Relaxed structures from a DFT study of AlMe2(OiPr) adsorbed on bare Pd(111)

They can include metastable forms and reference structures, such as a clean host or a free molecule. Learned potentials proposed many of the starting structures, and made any amorphous part.

A slab (AlC5H13OPd64), relaxed in r2SCAN+rVV10 with the first 32 atoms held:
84
Lattice="11.0037 0 0 -5.5019 9.5295 0 0 0 31" pbc="T T F"
Pd 0 1.589 5
Pd 2.751 1.589 5
Pd 5.503 1.589 5
Pd 8.254 1.589 5
Pd -1.375 3.971 5
Pd 1.375 3.971 5
Pd 4.127 3.971 5
Pd 6.878 3.971 5
Pd -2.751 6.354 5
Pd 0 6.354 5
Pd 2.751 6.354 5
Pd 5.503 6.354 5
Pd -4.127 8.736 5
Pd -1.375 8.736 5
Pd 1.375 8.736 5
Pd 4.127 8.736 5
Pd 1.375 0.794 7.246
Pd 4.127 0.794 7.246
Pd 6.878 0.794 7.246
Pd 9.629 0.794 7.246
Pd 0 3.177 7.246
Pd 2.751 3.177 7.246
Pd 5.503 3.177 7.246
Pd 8.254 3.177 7.246
Pd -1.375 5.559 7.246
Pd 1.375 5.559 7.246
Pd 4.127 5.559 7.246
Pd 6.878 5.559 7.246
Pd -2.751 7.942 7.246
Pd 0 7.942 7.246
Pd 2.751 7.942 7.246
Pd 5.503 7.942 7.246
Pd -0.002 0.011 9.481
Pd 2.753 0.002 9.478
Pd 5.502 0.003 9.475
Pd 8.252 0.003 9.466
Pd -1.368 2.401 9.508
Pd 1.374 2.379 9.473
Pd 4.123 2.386 9.476
Pd 6.879 2.384 9.471
Pd -2.743 4.764 9.508
Pd -0.026 4.768 9.543
Pd 2.748 4.768 9.471
Pd 5.503 4.767 9.476
Pd -1.37 7.149 9.495
Pd 1.363 7.137 9.487
Pd -4.125 7.151 9.476
Pd 4.123 7.152 9.473
Pd 2.753 1.597 11.744
Pd 5.497 1.599 11.729
Pd 8.253 1.563 11.717
Pd 1.408 3.965 11.728
Pd 4.127 3.975 11.74
Pd 6.846 3.982 11.72
Pd -2.775 6.375 11.736
Pd 2.774 6.352 11.729
Pd 5.499 6.364 11.737
Pd -4.129 8.747 11.738
Pd 4.139 8.738 11.734
Pd -1.388 8.763 11.735
Pd 1.394 8.756 11.718
Pd 0.015 1.588 11.755
Pd 0.004 6.402 11.799
Pd -1.422 3.946 11.922
H 7.861 3.8 13.839
Al 0.193 4.454 13.769
C -2.049 3.734 13.925
H 1.737 8.263 13.95
O -0.037 6.184 14.006
H -0.74 8.786 13.99
H 9.207 2.757 14.34
H -1.803 4.535 14.641
H 2.368 6.895 14.891
C 1.63 7.701 14.897
C -0.835 8.239 14.946
C 0.221 7.155 15.016
H -1.838 7.812 14.995
H 0.895 2.384 15.095
C 0.957 3.462 15.27
H 2.016 3.707 15.389
H 1.859 8.386 15.715
H -0.714 8.965 15.752
H 0.127 6.631 15.979
H 0.448 3.684 16.214

A slab (AlC5H13OPd64), relaxed in r2SCAN+rVV10 with the first 32 atoms held:
84
Lattice="11.0037 0 0 -5.5019 9.5295 0 0 0 31" pbc="T T F"
Pd 0 1.589 5
Pd 2.751 1.589 5
Pd 5.503 1.589 5
Pd 8.254 1.589 5
Pd -1.375 3.971 5
Pd 1.375 3.971 5
Pd 4.127 3.971 5
Pd 6.878 3.971 5
Pd -2.751 6.354 5
Pd 0 6.354 5
Pd 2.751 6.354 5
Pd 5.503 6.354 5
Pd -4.127 8.736 5
Pd -1.375 8.736 5
Pd 1.375 8.736 5
Pd 4.127 8.736 5
Pd 1.375 0.794 7.246
Pd 4.127 0.794 7.246
Pd 6.878 0.794 7.246
Pd 9.629 0.794 7.246
Pd 0 3.177 7.246
Pd 2.751 3.177 7.246
Pd 5.503 3.177 7.246
Pd 8.254 3.177 7.246
Pd -1.375 5.559 7.246
Pd 1.375 5.559 7.246
Pd 4.127 5.559 7.246
Pd 6.878 5.559 7.246
Pd -2.751 7.942 7.246
Pd 0 7.942 7.246
Pd 2.751 7.942 7.246
Pd 5.503 7.942 7.246
Pd -1.378 2.387 9.497
Pd 1.374 2.384 9.507
Pd 4.127 2.376 9.47
Pd 6.876 2.375 9.471
Pd 0.011 4.735 9.546
Pd -2.737 4.753 9.49
Pd 2.735 4.752 9.508
Pd 5.498 4.757 9.468
Pd -1.379 7.138 9.471
Pd 1.38 7.139 9.471
Pd 4.118 7.135 9.479
Pd 6.875 7.136 9.474
Pd -2.754 9.524 9.477
Pd -0.001 9.518 9.477
Pd 2.749 9.525 9.476
Pd 5.497 9.524 9.474
Pd -0.005 1.541 11.728
Pd 2.763 1.542 11.721
Pd 8.24 1.547 11.73
Pd 5.5 1.563 11.729
Pd 4.152 3.961 11.725
Pd 6.856 3.953 11.718
Pd 5.498 6.34 11.735
Pd -2.759 6.355 11.734
Pd -0.012 6.372 11.725
Pd -4.131 8.71 11.734
Pd -1.377 8.719 11.74
Pd 1.374 8.714 11.739
Pd 4.123 8.707 11.734
Pd -1.414 3.938 11.814
Pd 2.75 6.343 11.751
Pd 1.422 3.926 11.922
H 2.363 2.482 13.837
Al 0.203 5.082 13.77
H 7.457 2.711 13.938
C 1.906 3.477 13.929
H 7.36 5.239 13.925
O -1.199 4.036 14.032
H 2.649 4.16 14.342
H 1.088 3.312 14.65
H 8.659 1.875 14.947
C 7.991 2.737 14.904
C 7.886 5.256 14.895
H -2.532 6.177 14.949
C -2.234 4.03 15.017
H 1.685 6.686 15.102
C 0.694 6.253 15.258
H -0.01 7.085 15.346
H 7.246 2.653 15.698
H 7.13 5.276 15.683
H -1.725 4.056 15.992
H 0.702 5.714 16.211

A slab (AlC5H13OPd64), relaxed in r2SCAN+rVV10 with the first 32 atoms held:
84
Lattice="11.0037 0 0 -5.5019 9.5295 0 0 0 31" pbc="T T F"
Pd 0 1.589 5
Pd 2.751 1.589 5
Pd 5.503 1.589 5
Pd 8.254 1.589 5
Pd -1.375 3.971 5
Pd 1.375 3.971 5
Pd 4.127 3.971 5
Pd 6.878 3.971 5
Pd -2.751 6.354 5
Pd 0 6.354 5
Pd 2.751 6.354 5
Pd 5.503 6.354 5
Pd -4.127 8.736 5
Pd -1.375 8.736 5
Pd 1.375 8.736 5
Pd 4.127 8.736 5
Pd 1.375 0.794 7.246
Pd 4.127 0.794 7.246
Pd 6.878 0.794 7.246
Pd 9.629 0.794 7.246
Pd 0 3.177 7.246
Pd 2.751 3.177 7.246
Pd 5.503 3.177 7.246
Pd 8.254 3.177 7.246
Pd -1.375 5.559 7.246
Pd 1.375 5.559 7.246
Pd 4.127 5.559 7.246
Pd 6.878 5.559 7.246
Pd -2.751 7.942 7.246
Pd 0 7.942 7.246
Pd 2.751 7.942 7.246
Pd 5.503 7.942 7.246
Pd 1.375 2.372 9.48
Pd 4.111 2.382 9.454
Pd 6.894 2.383 9.451
Pd 9.631 2.372 9.478
Pd -2.748 4.764 9.472
Pd 0.001 4.765 9.473
Pd 2.748 4.765 9.477
Pd 5.502 4.754 9.48
Pd 4.128 7.143 9.473
Pd 6.878 7.143 9.473
Pd -1.372 7.154 9.51
Pd 1.379 7.155 9.517
Pd -2.732 9.518 9.515
Pd 0.001 9.492 9.537
Pd 2.731 9.517 9.513
Pd 5.5 9.521 9.473
Pd 5.503 1.633 11.633
Pd 0.005 1.573 11.743
Pd 8.265 1.589 11.738
Pd -1.366 3.946 11.73
Pd 1.378 3.948 11.738
Pd 4.122 3.963 11.746
Pd 6.888 3.961 11.737
Pd -2.762 6.312 11.721
Pd 0.005 6.302 11.731
Pd 2.765 6.318 11.732
Pd 5.503 6.338 11.732
Pd -4.149 8.727 11.729
Pd 4.147 8.723 11.732
Pd 2.746 1.589 11.75
Pd -1.42 8.697 11.911
Pd 1.415 8.706 11.926
Al 5.475 0.266 13.595
H -1.995 7.321 13.946
H 4.496 2.97 14.001
C -1.712 8.377 14.013
C 1.706 8.459 14.046
H 6.933 3.337 14.134
H 2.785 8.621 14.086
H 1.468 7.413 14.241
H -2.555 8.975 14.358
H -0.957 8.379 14.822
O 5.373 1.333 14.924
C 5.032 2.711 14.943
H 1.344 9.049 14.913
C 6.292 3.556 15.002
H 6.049 4.622 14.986
H 6.863 3.332 15.907
H 3.196 2.361 16.015
C 4.095 2.973 16.106
H 3.797 4.023 16.13
H 4.589 2.726 17.048

A slab (AlC5H13OPd64), relaxed in r2SCAN+rVV10 with the first 32 atoms held:
84
Lattice="11.0037 0 0 -5.5019 9.5295 0 0 0 31" pbc="T T F"
Pd 0 1.589 5
Pd 2.751 1.589 5
Pd 5.503 1.589 5
Pd 8.254 1.589 5
Pd -1.375 3.971 5
Pd 1.375 3.971 5
Pd 4.127 3.971 5
Pd 6.878 3.971 5
Pd -2.751 6.354 5
Pd 0 6.354 5
Pd 2.751 6.354 5
Pd 5.503 6.354 5
Pd -4.127 8.736 5
Pd -1.375 8.736 5
Pd 1.375 8.736 5
Pd 4.127 8.736 5
Pd 1.375 0.794 7.246
Pd 4.127 0.794 7.246
Pd 6.878 0.794 7.246
Pd 9.629 0.794 7.246
Pd 0 3.177 7.246
Pd 2.751 3.177 7.246
Pd 5.503 3.177 7.246
Pd 8.254 3.177 7.246
Pd -1.375 5.559 7.246
Pd 1.375 5.559 7.246
Pd 4.127 5.559 7.246
Pd 6.878 5.559 7.246
Pd -2.751 7.942 7.246
Pd 0 7.942 7.246
Pd 2.751 7.942 7.246
Pd 5.503 7.942 7.246
Pd 0 0.001 9.47
Pd 2.756 0.002 9.475
Pd 5.504 0.002 9.477
Pd 8.25 0.002 9.47
Pd -1.372 2.387 9.475
Pd 1.378 2.382 9.462
Pd 4.124 2.394 9.481
Pd 6.878 2.383 9.474
Pd -0.005 4.781 9.491
Pd 2.758 4.789 9.524
Pd 5.501 4.764 9.481
Pd 8.25 4.766 9.474
Pd -1.364 7.146 9.491
Pd 1.381 7.134 9.536
Pd 4.115 7.143 9.502
Pd 6.875 7.149 9.472
Pd 0.011 1.59 11.73
Pd 2.753 1.592 11.736
Pd 5.505 1.599 11.734
Pd 8.257 1.594 11.729
Pd 1.372 3.939 11.714
Pd -1.384 3.954 11.732
Pd 6.876 3.965 11.736
Pd -2.771 6.353 11.726
Pd 5.529 6.352 11.729
Pd -4.12 8.744 11.734
Pd -1.383 8.758 11.741
Pd 1.378 8.761 11.726
Pd 4.148 8.762 11.713
Pd 4.134 3.957 11.766
Pd -0.037 6.373 11.807
Pd 2.802 6.364 11.927
Al 1.55 5.199 13.774
H -2.444 5.683 13.941
C 3.191 6.868 13.94
H 4.246 7.159 13.9
O 0.211 6.315 14.023
H -1.778 8.123 13.988
H 2.578 7.726 14.218
H 3.169 6.127 14.758
H -1.535 4.497 14.9
C -1.91 5.523 14.895
C -0.78 6.524 15.026
C -1.263 7.958 14.952
H -0.428 8.657 15.016
H 2.887 3.483 15.132
H 1.17 3.112 15.191
C 1.893 3.93 15.227
H -2.634 5.638 15.705
H -1.977 8.178 15.748
H -0.279 6.365 15.992
H 1.822 4.4 16.214

A slab (AlC5H13OPd64), relaxed in r2SCAN+rVV10 with the first 32 atoms held:
84
Lattice="11.0037 0 0 -5.5019 9.5295 0 0 0 31" pbc="T T F"
Pd 0 1.589 5
Pd 2.751 1.589 5
Pd 5.503 1.589 5
Pd 8.254 1.589 5
Pd -1.375 3.971 5
Pd 1.375 3.971 5
Pd 4.127 3.971 5
Pd 6.878 3.971 5
Pd -2.751 6.354 5
Pd 0 6.354 5
Pd 2.751 6.354 5
Pd 5.503 6.354 5
Pd -4.127 8.736 5
Pd -1.375 8.736 5
Pd 1.375 8.736 5
Pd 4.127 8.736 5
Pd 1.375 0.794 7.246
Pd 4.127 0.794 7.246
Pd 6.878 0.794 7.246
Pd 9.629 0.794 7.246
Pd 0 3.177 7.246
Pd 2.751 3.177 7.246
Pd 5.503 3.177 7.246
Pd 8.254 3.177 7.246
Pd -1.375 5.559 7.246
Pd 1.375 5.559 7.246
Pd 4.127 5.559 7.246
Pd 6.878 5.559 7.246
Pd -2.751 7.942 7.246
Pd 0 7.942 7.246
Pd 2.751 7.942 7.246
Pd 5.503 7.942 7.246
Pd 0.003 0.009 9.512
Pd 8.258 0.002 9.5
Pd 1.355 2.37 9.502
Pd 4.125 2.376 9.47
Pd 6.893 2.377 9.511
Pd 0.006 4.759 9.458
Pd 2.754 4.755 9.472
Pd 5.507 4.754 9.485
Pd 8.242 4.761 9.467
Pd -1.377 7.137 9.474
Pd 1.379 7.145 9.472
Pd 4.131 7.145 9.471
Pd 6.877 7.145 9.477
Pd -2.75 9.525 9.471
Pd 0.002 9.526 9.47
Pd 9.622 2.348 9.551
Pd 2.771 1.575 11.724
Pd 5.474 1.585 11.721
Pd -1.367 4.004 11.681
Pd 1.391 3.977 11.729
Pd 4.131 3.958 11.743
Pd -2.747 6.348 11.742
Pd 0.01 6.338 11.725
Pd 2.765 6.325 11.729
Pd 5.508 6.334 11.737
Pd -4.112 8.706 11.732
Pd -1.373 8.722 11.725
Pd 1.368 8.683 11.717
Pd 4.135 8.685 11.731
Pd 6.874 3.964 11.769
Pd 8.206 1.531 11.904
Pd 0.033 1.566 11.893
Al -1.415 2.602 13.654
H 1.102 1.082 13.827
H 1.766 9.527 13.796
C 7.692 1.011 13.872
H -2.107 6.024 13.965
H 7.243 4.183 14.059
H 6.926 1.691 14.245
C 0.238 1.591 14.28
H 8.485 0.91 14.626
H -3.586 6.515 14.834
H -0.226 0.847 14.936
H 0.659 2.409 14.874
O -1.982 3.57 14.945
C -2.713 5.859 14.873
C 7.878 4.399 14.957
H -2.094 6.133 15.731
H 6.769 3.059 16.238
C 7.055 4.111 16.199
H 6.148 4.718 16.211
H 7.642 4.337 17.092

A slab (AlC5H13OPd64), relaxed in rev-vdW-DF2 with the first 32 atoms held:
84
Lattice="11.0752 0 0 -5.5376 9.5914 0 0 0 31.2015" pbc="T T F"
Pd 0 1.599 5.032
Pd 2.769 1.599 5.032
Pd 5.539 1.599 5.032
Pd 8.308 1.599 5.032
Pd -1.384 3.997 5.032
Pd 1.384 3.997 5.032
Pd 4.154 3.997 5.032
Pd 6.923 3.997 5.032
Pd -2.769 6.395 5.032
Pd 0 6.395 5.032
Pd 2.769 6.395 5.032
Pd 5.539 6.395 5.032
Pd -4.154 8.793 5.032
Pd -1.384 8.793 5.032
Pd 1.384 8.793 5.032
Pd 4.154 8.793 5.032
Pd 1.384 0.799 7.293
Pd 4.154 0.799 7.293
Pd 6.923 0.799 7.293
Pd 9.692 0.799 7.293
Pd 0 3.198 7.293
Pd 2.769 3.198 7.293
Pd 5.539 3.198 7.293
Pd 8.308 3.198 7.293
Pd -1.384 5.595 7.293
Pd 1.384 5.595 7.293
Pd 4.154 5.595 7.293
Pd 6.923 5.595 7.293
Pd -2.769 7.994 7.293
Pd 0 7.994 7.293
Pd 2.769 7.994 7.293
Pd 5.539 7.994 7.293
Pd -0.005 0.013 9.542
Pd 2.767 0.004 9.537
Pd 5.535 0.005 9.534
Pd 8.303 0.005 9.527
Pd 1.38 2.397 9.531
Pd 4.147 2.404 9.536
Pd 6.92 2.402 9.53
Pd 2.764 4.801 9.53
Pd 5.537 4.8 9.537
Pd -4.155 7.2 9.536
Pd 1.369 7.185 9.546
Pd 4.148 7.201 9.533
Pd -1.38 2.42 9.568
Pd -2.763 4.796 9.567
Pd -0.03 4.801 9.604
Pd -1.381 7.196 9.553
Pd 0.007 1.605 11.826
Pd 2.765 1.611 11.814
Pd 5.528 1.612 11.8
Pd 8.302 1.579 11.786
Pd 1.413 3.993 11.795
Pd 4.149 4.004 11.812
Pd 6.888 4.012 11.79
Pd -2.795 6.419 11.802
Pd 2.785 6.397 11.798
Pd 5.529 6.409 11.809
Pd -4.161 8.807 11.81
Pd -1.401 8.823 11.803
Pd 1.396 8.817 11.79
Pd 4.159 8.799 11.806
Pd -0.001 6.448 11.875
Pd -1.437 3.978 12.015
H 7.838 3.754 13.918
Al 0.234 4.473 13.862
C -2.134 3.782 14.003
O -0.005 6.208 14.104
H 1.557 8.453 14.074
H -0.993 8.714 14.145
H 9.268 2.842 14.468
H -1.924 4.652 14.653
H 2.336 7.143 15.01
C 1.513 7.872 15.023
C 0.164 7.182 15.142
C -1.001 8.158 15.108
H -1.963 7.632 15.187
H 0.821 2.391 15.253
C 0.9 3.477 15.417
H 1.963 3.711 15.582
H 1.671 8.576 15.854
H -0.927 8.895 15.921
H 0.136 6.622 16.098
H 0.343 3.734 16.333

A slab (AlC5H13OPd64), relaxed in vdW-DF2 with the first 32 atoms held:
84
Lattice="11.5682 0 0 -5.7841 10.0183 0 0 0 32.5903" pbc="T T F"
Pd 0 1.671 5.256
Pd 2.892 1.671 5.256
Pd 5.785 1.671 5.256
Pd 8.677 1.671 5.256
Pd -1.446 4.175 5.256
Pd 1.445 4.175 5.256
Pd 4.339 4.175 5.256
Pd 7.231 4.175 5.256
Pd -2.892 6.68 5.256
Pd 0 6.68 5.256
Pd 2.892 6.68 5.256
Pd 5.785 6.68 5.256
Pd -4.339 9.184 5.256
Pd -1.446 9.184 5.256
Pd 1.445 9.184 5.256
Pd 4.339 9.184 5.256
Pd 1.445 0.835 7.618
Pd 4.339 0.835 7.618
Pd 7.231 0.835 7.618
Pd 10.123 0.835 7.618
Pd 0 3.34 7.618
Pd 2.892 3.34 7.618
Pd 5.785 3.34 7.618
Pd 8.677 3.34 7.618
Pd -1.446 5.844 7.618
Pd 1.445 5.844 7.618
Pd 4.339 5.844 7.618
Pd 7.231 5.844 7.618
Pd -2.892 8.349 7.618
Pd 0 8.349 7.618
Pd 2.892 8.349 7.618
Pd 5.785 8.349 7.618
Pd 8.673 0.01 9.946
Pd 7.229 2.509 9.948
Pd 2.88 5.013 9.95
Pd -0.007 0.019 9.964
Pd 2.889 0.004 9.955
Pd 5.78 0.005 9.953
Pd -1.442 2.541 10.006
Pd 1.439 2.503 9.951
Pd 4.33 2.512 9.956
Pd -2.878 5.008 10.001
Pd -0.04 5.011 10.047
Pd 5.782 5.014 9.954
Pd -4.337 7.519 9.957
Pd -1.44 7.514 9.979
Pd 1.428 7.505 9.964
Pd 4.332 7.524 9.951
Pd 2.886 1.682 12.334
Pd 5.773 1.686 12.317
Pd 8.677 1.653 12.304
Pd 1.473 4.17 12.33
Pd 4.331 4.184 12.33
Pd 7.19 4.194 12.294
Pd -2.924 6.702 12.329
Pd 2.912 6.684 12.307
Pd 5.775 6.698 12.328
Pd -4.348 9.202 12.328
Pd -1.468 9.221 12.32
Pd 1.46 9.214 12.303
Pd 4.346 9.193 12.325
Pd 0.003 1.683 12.351
Pd -0.012 6.746 12.389
Pd -1.509 4.154 12.715
Al 0.44 4.685 14.468
H 8.16 3.876 14.602
C 9.24 3.992 14.697
O 0.19 6.405 14.742
H 1.438 8.834 14.889
H -1.165 8.757 14.962
H 9.662 3.113 15.181
H -2.118 4.912 15.244
H 0.765 2.523 15.841
H 2.363 7.605 15.773
C 1.458 8.216 15.797
C 0.205 7.335 15.866
H -1.967 7.489 15.908
C -1.095 8.147 15.871
C 0.903 3.588 16.046
H 1.954 3.743 16.309
H -1.126 8.815 16.736
H 1.506 8.883 16.662
H 0.249 6.723 16.777
H 0.291 3.86 16.912
